DFT results

baddeleyite (zirconium(IV) oxide), Ca_i migration, path: the lowest for long-range travel within one plane, charge +2 / r2SCAN (remark: not checked against measurements) / migration energy 2.15 eV
gas-phase reaction Ti(NHMe)(OMe)3 → TiH(OMe)3 + HN=CH2 / ωB97M-V//PBE0-D3(BJ) (remark: not checked against measurements; the saddle lies below the separated products) / Δ‡H at 298 K (one step) 182.7 kJ mol⁻¹ / single-step Gibbs free energy barrier at 298 K and 1 bar 194 kJ mol⁻¹ / single-step Gibbs free energy barrier at 500 K and 1 bar 198 kJ mol⁻¹ / single-step Gibbs free energy barrier at 700 K and 1 bar 201 kJ mol⁻¹
GaN(0001) with NH3 adsorbed on a quarter of the first-layer Ga atoms and NH2 on all the others, surface N atom (bonded to 3 H and Ga; donating 3 H bonds to N; level with the surface's top heavy atom; one of 3 alike) / PBEsol ΔSCF on r2SCAN+rVV10 geometries (remark: its lab check passed, but had no case like this; the slab has an unscreened polarization field) / N 1s photoelectron peak position on a vacuum-referenced binding-energy scale calibrated with one experimental line 403.66 eV
bare TiN(100), reaction [C4H9O3P]H* + HfCl4 → [C4H9O3P]HfCl3* + HCl at a full inhibitor layer of butylphosphonic acid (bound by BuPO3H2 → PC4H10O3* + ½ H2; 5.6 per nm²), less one molecule per cell,, 1.78 nm² cell / rev-vdW-DF2//r2SCAN+rVV10 (remark: not checked against measurements; the separated products may be too high) / E(separated products) − E(separated reactants) 1.17 eV
clean NiAl(110) surface, C atom (in CH3Cl2Si; bonded to 3 H and Si) of reacted SiMeCl3 (split into CH3Cl2Si (on Ni) and Cl (on Al and Ni)), coverage 1.08 × 10¹⁴ cm⁻² / RPBE ΔSCF on r2SCAN+rVV10 geometries (remark: its lab check passed, but had no case like this; other products may be lower) / binding energy of the C 1s photoemission line (zero at the Fermi level, calibrated using one measured line) 284.04 eV
Nb3PbS6 (space group P6_3/mcm), geometry optimized at the r²SCAN level / HSE06 + Boltzmann transport with a constant mean free path (remark: the same calculation in r2SCAN missed its lab check; so anisotropic that a polycrystal's value can lie far from the mean; numerically unsure, as it hardly conducts in one direction) / apparent carrier concentration from the magnitude of the mean Hall coefficient at 295 K 0.551 ×10²² cm⁻³
gas-phase dissociation SnH3Ph⁻ → SnH3 + Ph⁻ / ωB97M-V//ωB97X-D3(BJ) (remark: not checked against measurements; the ion is at best metastable) / 0 K dissociation energy 1.87 eV
oxygen-deficient wurtzite ZnO (2.08% of O sites vacant, no charge compensation), supercell of Zn48O47, σij = 0 for all components / HSE06 (remark: the same calculation in r2SCAN+rVV10 missed its lab check) / electronic dielectric constant in the basal plane 3.87 / electronic contribution-only relative permittivity ε∞,33, 3 ∥ c 3.93
gas-phase reaction Cu(acac)(PEt3) → Cu(acac) + PEt3, acac: acetylacetonato / a collision-limit estimate on CCSD(T)//PBE0-D3(BJ) (remark: not checked against measurements) / log10(k∞,max/s⁻¹) at 200 °C -2.4 / log10(k∞,max/s⁻¹) at 300 °C 1.3 / log10(k∞,max/s⁻¹) at 400 °C 3.9
amorphous InGaZnO_x (In/Ga/Zn molar ratio 2/1/1), Ga atom (bonded to 4 O; 3.80 Å from the defect) at interstitial H (charge +1; as a hydroxyl; nearest metals Ga at 2.5 Å, Zn at 2.6 Å, In at 2.7 Å, Zn at 2.8 Å and In at 3.0 Å) / HSE06 on r2SCAN geometries (remark: such values missed their lab check; a learned potential made the glass; includes a lasting rearrangement of the glass) / ⁷¹Ga quadrupole coupling constant (C_Q) 12.0 MHz
Al(N(CH3)2)2I(ad) → Al(N(CH3)2)2(ad) + I(ad) on Al3Ta(110) (Al-terminated) / rev-vdW-DF2 (remark: this method puts whole depositions too far uphill) / ΔrE for separately adsorbed species 0.48 eV
an intermediate of the gas-phase insertion RhH(CO)4 + SiH2 → Rh(SiH3)(CO)4, singlet, with both the old and the new bonds / ωB97X-D3(BJ) / ΔS with respect to the free reactants at 298 K and 1 bar -131.7 J/(mol K) / net Hirshfeld charge on the first reactant moiety 0.23 e
gas-phase reaction Ta(OH)2 → Ta(OH) + OH / CCSD(T)//PBE0-D3(BJ) (remark: not checked against measurements; a ground state's spin is unsure; spin-orbit coupling is treated only roughly; a large T1 diagnostic; the program warned about an electronic state) / ΔH_diss(298 K) of the bond 566.7 kJ mol⁻¹
O vacancy with added F near the interface of HfO2/SiO2 on Si0.75Ge0.25(001) strained to Si, 0.1 Å from SiO2/Si0.75Ge0.25 interface 1 on the upper (001) face of Si0.75Ge0.25, within the amorphous SiO2 / HSE06 (remark: one site in one model; shallow levels aren't counted) / equilibrium charge state with EF = E_VBM of Si0.75Ge0.25 1 e / stable defect charge state at EF = EC of Si0.75Ge0.25 -1 e
gas-phase reaction AlH2(EtCp) → AlH2 + EtCp / PBE0-D3(BJ) (remark: not checked against measurements) / ΔHr(T = 298 K) 327.2 kJ mol⁻¹ / molar reaction entropy at 298 K, 1 bar 171 J/(mol K)
monoclinic hafnium(IV) oxide (space group P2_1/c), iridium substitutional on hafnium (Ir_Hf), total magnetization (μB): 3 for q = +2, 2 for q = +1, metastable minimum for q = +1 / DD-r2SCAN (remark: the spin is unsure; such values missed their lab check) / vertical emission energy for recombination of a conduction band electron with the defect in charge state +2 4.43 eV / Franck-Condon photoionization energy for electron release from charge +1 6.14 eV